Computed values

H-occupied O vacancy in amorphous In-Sn oxide with In:Sn = 5:1 | HSE06 (relaxed in HSE06) (remark: a learned potential made the glass; not checked against measurements) | σ(ΔE) over sites per H for vacancy filling from H2(g), q_empty = 0, q_filled = +1, E_F = E_CBM 0.87 eV
H-occupied O vacancy in amorphous In-Si oxide with In:Si = 14:1 | HSE06 (relaxed in HSE06) (remark: a learned potential made the glass; not checked against measurements; only 6 of 12 sites gave a value) | σ(ΔE) over sites per H for vacancy filling from H2(g), q_empty = 0, q_filled = +1, E_F = E_CBM 0.26 eV